Computed values

We ran PBE0@PBE on the (010) surface of GaAlAs2 (Pmc21) (6.9 Å film) and found that its calculated band gap is 2.73 eV.

We ran r²SCAN on LiLu2Pt(110) (Fm-3m) (9.6 Å thin film) and found that its workfunction is 3.33 eV.

We ran DFT-LDA on a 2D slab of ordered PbSe0.5S0.5 (remark: doubtful) and found that its electron affinity χ is 4.95 eV.

We ran r²SCAN on ordered Sc0.5In0.5N (P4/mmm) and found that its calculated band gap is 1.01 eV.

When niobium digermanide(001) (I4/mmm) (4.2 Å thin film) is calculated with r²SCAN, the density of electronic states g(E) within roughly 0.2 eV on either side of the Fermi level is 0.553 states/eV per atom.

When CdO3S3Zn5 (P3m1) is calculated with DFT-LDA, the bulk modulus B is 104 GPa.

When As substituting for Se in Cd2SeTe (P-4m2) (1 in 8) is calculated with GGA-PBEsol (remark: doubtful), the M_tot per cell is 0.001 μB and the largest atomic spin magnetic moment is 0.000 μB.

When the point defect V_O^0 (next to 3 Al) in Al4O8Sn (C2/m) (26-atom supercell, elemental reference states) is calculated with revPBE (remark: doubtful: it includes the strain energy of another functional's geometry), the defect formation energy is 5.89 eV.

When the point defect V_Te^0 (6-fold site) in a sheet of Sb2SnTe4 (supercell size: 28 atoms) is calculated with HSE, the calculated electronic gap between occupied and empty levels is 0.151 eV.

When ScTaFe2 (Fm-3m) is calculated with GGA-PBEsol, the lattice parameter a is 6.055 Å.

We ran HSE on the point defect S_Te^0 (next to 3 Sb) in a sheet of S2Sb2SnTe2 (28-atom simulation cell, biaxially strained in-plane by -0.5%) (remark: doubtful) and found that its electron affinity χ is 4.29 eV.

We ran PBE+D3(BJ) on CsKH2F4 (I422) and found that its enthalpy of mixing ΔH_mix from the I4/mcm end members CsHF2 and KHF2 is 28.30 meV/atom.

When a 2D slab of 3R-niobium(IV) sulfide (number of layers: 5) is calculated with RPBE, the workfunction is 6.01 eV.

When the point defect V_Ti^0 in CN3Nb2Ti2 (Cmmm) (32-atom supercell, elemental reference states) is calculated with SevenNet-0 (machine-learned potential), the defect formation energy is 3.25 eV.

When ordered Si1.5Ge0.5C (C222_1) is calculated with HSE06@PBE, the calculated minimum direct band gap is 0.971 eV.

We ran PBEsol+D3 on the point defect Al_Si in silicon(IV) oxide (P6_322) (substitution level 1/12) and found that its M_tot per cell is 1 μB.

We ran MACE-MPA-0 (machine-learned potential) on Ge2HfO8Sn (P2/m) and found that its VRH shear modulus G is 104.0 GPa, its E_Hill is 264.6 GPa, its maximum zone-centre vibrational frequency of the computational cell is 749.4 1/cm and its enthalpy of mixing ΔH_mix from the P2/m end members HfSn3O8 and HfGe3O8 is 24.49 meV/atom.

When the point defect V_Sc^0 (site 2 of 2) in ordered Sc0.6Al0.4N (R-3m) (40-atom supercell, elemental reference states) is calculated with GGA-PBEsol (remark: doubtful: it includes the strain energy of another functional's geometry), the defect formation energy is 9.90 eV.

When the point defect Cu_Mg in a sheet of magnesium diiodide (substitution level 1/12) is calculated with AM05, the M_tot per cell is 1 μB and the largest atomic spin magnetic moment is 0.319 μB.

When a 2D slab of ordered InSe0.5S0.5 (Pm) (1L) is calculated with SCAN, the electron affinity χ is 4.32 eV.

As measured, SnS2 (P-3m1) has an electron affinity of 4.16 eV (single crystal, 300 K, slight surface contamination, possible band bending, XPS and IPES). We ran PBEsol+D3 on a 2D slab of 4H-stannic sulfide (number of layers: 3) (remark: doubtful) and found that its electron affinity χ is 5.67 eV.

We ran RPBE on AlAs3GaIn(010) (Imm2) (6.2 Å thin film) and found that its valence band maximum below the vacuum level is 4.92 eV.

We ran GGA-PBEsol on H4Li4Rh (I4/m) and found that its density of electronic states g(E) within roughly 0.2 eV on either side of the Fermi level is 0.137 states/eV per atom.

When ordered Hf0.5Zr0.5SeTe (C2/m) is calculated with r2SCAN+rVV10, the density of electronic states g(E) within roughly 0.2 eV on either side of the Fermi level is 0.137 states/eV per atom.

When cobalt monoaluminide(10-11) (R-3m) (4.7 Å thin film) is calculated with GGA-PBE, the avg. NN distance rNN is 2.374 Å, the vertical distance between the film's topmost and bottommost nuclei is 3.373 Å and the shortest interatomic distance is 2.345 Å.

When CdHg2SeTe2(11-20) (P3m1) (6.9 Å thin film) is calculated with r²SCAN, the avg. NN distance rNN is 2.713 Å, the vertical distance between the film's topmost and bottommost nuclei is 5.088 Å and the shortest interatomic distance is 2.605 Å.

We ran GGA-PBE on CaLi4MgSi2(11-20) (R3m) (6.7 Å thin film) (remark: doubtful: it includes the strain energy of another functional's geometry) and found that its surface energy per unit area is 0.66 J/m².

When PbPd2Y2 (P4/mbm) is calculated with vdW-DF-cx (remark: doubtful), the density of electronic states g(E) within roughly 0.2 eV on either side of the Fermi level is 0.556 states/eV per atom.

When NiSi2Ti (Pmmn) is calculated with DFT-LDA, the density of electronic states g(E) within roughly 0.2 eV on either side of the Fermi level is 0.347 states/eV per atom.

When a 2D slab of ordered Cd0.5Zn0.5Cl2 (C2/m) (1L) is calculated with RPBE+D3 (remark: doubtful: it includes the strain energy of another functional's geometry), the formation energy from the elements is -1.06 eV atom⁻¹.

We ran DFT-LDA on Ag3NbS3Te (R3m) and found that its calculated band gap is 1.37 eV.

When ordered ZrSi0.5Ge1.5 (Cm) is calculated with r²SCAN (remark: doubtful: it includes the strain energy of another functional's geometry), the enthalpy of mixing ΔH_mix from the Cmcm end members ZrGe2 and ZrSi2 is 10.72 meV/atom.